Calculated properties

gas-phase protolysis Ti(CH3)2Cp2 + N2H4 → Ti(NH2NH)(CH3)Cp2 + CH4 by ωB97X-D3(BJ) → length of the reacting Ti–C bond in the first reactant 2.14 Å, BO_Mayer(Ti–C) of the reacting bond in reactant 1 1.11, Hirshfeld charge of Ti in the first reactant 0.34 e, reacting H-N bond distance in reactant 2 1.02 Å, Mayer bond order of the reacting H-N bond in the second reactant 0.99